1. Sr3Mg2Cu2P4 (P-3m1): r2SCAN meta-GGA absolute value of the nuclear quadrupole coupling constant of copper 59.1 MHz, highest ν_NQR(Cu) 29.6 MHz
2. EuPt4In (F-43m): r2SCAN meta-GGA CIE L* 80, CIE 1976 a* coordinate 0.00, b* coordinate in CIELAB colour space -2, C* (CIELAB color) 2
3. HfZrCO (R3m): r2SCAN meta-GGA product of resistivity and electron mean free path along the least favourable axis 32.0 ×10⁻¹⁶ Ω m²
4. Sr3Au3Zn8 (C2/m): r2SCAN meta-GGA unscreened Drude plasma frequency ħω_p 4.36 eV, minimum principal-axis bare plasma energy ħω_p,min 3.82 eV, lowest bulk plasmon energy 10.98 eV, plasmonic FOM (−Re ε/Im ε) at 633 nm 0.87, solar absorptivity of the opaque material 30 %, visible light transmission (VLT) through a 10 nm film 29 %
5. GdIr3B2 (P6/mmm): r2SCAN meta-GGA single-crystal elastic constant C11 453 GPa, single-crystal elastic constant C12 145 GPa, single-crystal elastic constant C13 187 GPa, single-crystal elastic constant C33 418 GPa, single-crystal elastic constant C44 148 GPa
6. Ag8Cr3O12I2 (P63/m): r2SCAN meta-GGA EFG Vzz (Cr) 1.45 ×10²¹ V/m², EFG asymmetry parameter η at the Cr site 0.21, absolute value of the nuclear quadrupole coupling constant of chromium 5.24 MHz, highest ν_NQR(Cr) 2.64 MHz, EFG Vzz (I) -13.4 ×10²¹ V/m², EFG asymmetry parameter η at the I site 0.00
7. terbium oxytelluride (I4/mmm): r2SCAN meta-GGA K/G 2.00, longitudinal wave speed cL 4.21 km s⁻¹, shear sound velocity 2.31 km s⁻¹, average sound velocity 2.57 km s⁻¹, θ_Debye 285 K, κ_min 0.68 W m-1 K-1
8. YAu6In2 (C2/m): r2SCAN meta-GGA density of states at the Fermi energy 0.33 per eV per atom
9. Ag6Br5Cl (P3m1): r²SCAN+rVV10 electron effective mass in the ab plane 0.32 m_0, electron m* (∥ c) 0.27 m_0
10. Ta2SeS2 (P21/m): r2SCAN meta-GGA CIE L* 65, CIE 1976 a* coordinate -2, b* coordinate in CIELAB colour space -2, C* (CIELAB color) 3
11. Ag3HfCl8 (C222): r²SCAN+rVV10 magnetic moment 0.0 Bohr magnetons per atom
12. SrAu2Zn9 (I41/amd): r2SCAN meta-GGA spectral width of the indefinite-permittivity range 0.00 eV, average imaginary part of the interband relative permittivity (800–2500 nm) 53
13. Ag4SeF3 (I4/mmm): r2SCAN meta-GGA mean Bader charge on silver atoms 0.68 e, mean Bader charge on selenium atoms -0.45 e, mean Bader charge on fluorine atoms -0.76 e
14. Ag3TaSe2S2 (Cmm2): r²SCAN+rVV10 EFG Vzz (Ta) 4.10 ×10²¹ V/m², EFG asymmetry parameter η at the Ta site 0.86, absolute value of the nuclear quadrupole coupling constant of tantalum 315 MHz, highest ν_NQR(Ta) 62.0 MHz, EFG Vzz (Se) -3.38 ×10²¹ V/m², EFG asymmetry parameter η at the Se site 0.06
15. BiTeSe (C2/m): HSE06 hybrid DFT calculated minimum direct band gap 0.76 eV, calculated band gap with SOC 0.30 eV, calculated lowest direct energy gap with spin–orbit effects 0.35 eV
16. TaSi (Immm): r2SCAN meta-GGA interband ε2 at 3 eV 17, interband ε2 at 5 eV 8.7
17. La2HfRh4As3 (P-4m2): r2SCAN meta-GGA interband ε2 at 3 eV 16, interband ε2 at 5 eV 9.4
18. Fr2NaCrCl6 (Fm-3m): r²SCAN+U+rVV10 electron band mass 1.90 m_0
19. BaCaZn2Si2 (P-3m1): r2SCAN meta-GGA 5p-projected electron count per Ba site in the occupied bands 6.0, band center ε_5p − EF of occupied Ba states -13.79 eV, 3d-projected electron count per Zn site in the occupied bands 10, band center ε_3d − EF of occupied Zn states -7.56 eV, 3p-projected electron count per Si site in the occupied bands 4.2, band center ε_3p − EF of occupied Si states -2.05 eV
20. Ti3Nb3Ir2 (R32): r2SCAN meta-GGA dNN(Ti–Nb) 2.53 Å, dNN(Nb–Ir) 2.82 Å
21. Sr3NiSn3 (C2/m): r2SCAN meta-GGA V/N 30 Å³/atom
22. SrIr (Cmcm): r2SCAN meta-GGA λ_dip (reflectance) 650 nm, reflectance at the dip 34 %
23. Rb4BiNp3S8 (R-3m): r²SCAN+rVV10 E_form -1.7 eV atom⁻¹
24. C8H24Cl4N2Pb (Cmc21): r²SCAN+rVV10 2p-projected electron count per N site in the occupied bands 3.9, occupied N 2p band center relative to the valence band maximum -7.93 eV, 1s-projected electron count per H site in the occupied bands 0.7, occupied H 1s band center relative to the valence band maximum -5.41 eV, 6s-projected electron count per Pb site in the occupied bands 2.0, occupied Pb 6s band center relative to the valence band maximum -6.21 eV
25. Sr3IrZn (Pmmn): r2SCAN meta-GGA λ_dip (reflectance) 470 nm, reflectance at the dip 42 %
26. Cs4In3PuBr12 (Im-3m): r²SCAN+U EFG Vzz (Cs) 1.26 ×10²¹ V/m², EFG asymmetry parameter η at the Cs site 0.03, absolute value of the nuclear quadrupole coupling constant of cesium 0.105 MHz, highest ν_NQR(Cs) 0.022 MHz, EFG Vzz (In) 6.56 ×10²¹ V/m², EFG asymmetry parameter η at the In site 0.01
27. Ca5AuPb4 (P4/mmm): r2SCAN meta-GGA D(EF) with spin-orbit interaction 0.37 per eV per atom
28. K2ZnP2O7 (P42/mnm): r2SCAN meta-GGA mean Bader basin volume V_Bader of K 18.9 Å^3, mean Bader basin volume V_Bader of Zn 10.8 Å^3, mean Bader basin volume V_Bader of P 3.0 Å^3, mean Bader basin volume V_Bader of O 16.7 Å^3
29. ScFe2B2 (I4/mmm): r2SCAN meta-GGA EFG Vzz (Sc) -2.50 ×10²¹ V/m², EFG asymmetry parameter η at the Sc site 0.00, absolute value of the nuclear quadrupole coupling constant of scandium 13.3 MHz, highest ν_NQR(Sc) 2.84 MHz, EFG Vzz (Fe) -0.73 ×10²¹ V/m², EFG asymmetry parameter η at the Fe site 0.00
30. NiRhIr (Imm2): r2SCAN meta-GGA E_form 0.0 eV atom⁻¹
31. Li3Ag3CuF8 (C2/m): r²SCAN+U V/N 12 Å³/atom
32. ScNi9Zn2 (P4/mmm): r2SCAN meta-GGA absolute value of the nuclear quadrupole coupling constant of zinc 0.137 MHz, highest ν_NQR(Zn) 0.041 MHz